First-principles data

[r2SCAN] ScHfZrFe₅Co (No. 164): bulk modulus K = 138 GPa
[HSE06] ZrTi₂O₆ (zirconium titanium oxide) (No. 62): heat of formation = -3.32 eV per atom
[HSE06] TlDy₂InSe₄ (thallium dysprosium indium selenide) (No. 166) (remark: 4f levels left out): theoretical band gap Eg = 1.39 eV
[r2SCAN+rVV10] Li₂TiCl₆ (lithium titanium chloride) (No. 148): shear elastic modulus = 12 GPa, Young's modulus of elasticity = 31 GPa
[r2SCAN] MnFe₆Co₄Al intermetallic (No. 25), (001) surface, slab: large: r²SCAN ΔE_ads(H) = -0.02 eV, r²SCAN ΔE_ads(N) = -1.26 eV, E_ads(H) − E_ads(N) (r2SCAN) = 1.25 eV
[RPBE] Na₂Pt₃P (sodium platinum phosphide) (No. 212), (110) surface: *OH adsorption energy ΔE from RPBE = -0.84 eV
[r2SCAN+rVV10] LiInHfZrS₆ (No. 5): net spin moment = 0.00 μB per atom
[r2SCAN+U (on a learned potential's structures, which DFT didn't relax again where its forces were small, with any size correction from that potential's own relaxations)] LaCoO3 (R-3c), ion: O, by: vacancy, directions: 3 (remark: here with no correction for the supercell's size): migration barrier Em for 3D O diffusion by the vacancy mechanism = 0.12 eV
[r2SCAN] elpasolite Cs₂NaScF₆: V/N = 17.1 A^3/atom
[PBEsol] MgB₂C₂ (No. 60): theoretical band gap Eg = 0.89 eV
[r2SCAN+U] Sr₄Fe₄O₁₁ (strontium iron oxide) (No. 65): net spin moment = 0.00 μB per atom
[RPBE] MgMn₃Au₂Te₁₂ (magnesium manganese gold telluride) (No. 10), (100) surface: ΔE_H (RPBE) = 0.26 eV, *CO adsorption energy ΔE from RPBE = -0.01 eV, ΔE(*H) − ΔE(*CO) (GGA-RPBE) = 0.27 eV
[r2SCAN] Mg₂RhBeB₅ (magnesium rhodium beryllium boride) (No. 55), (041) surface: work function = 3.96 eV
[HSE06 with spin-orbit coupling where it matters, over all directions] celestine (strontium sulfate) (No. 62), carriers: electrons: CBM effective mass = 0.49 m0
[r2SCAN] ordered Hg₀.₂Zn₀.₈S(120) slab (No. 82): ionization potential (IP) = 6.21 eV
[r2SCAN] Ca₈Pt intermetallic (No. 225), element: Pt: γ (most stable face and termination) = 0.45 J m⁻², work function Φ for the most stable facet and termination = 2.96 eV, plan-view Pt share of the lowest-surface-energy plane = 7 %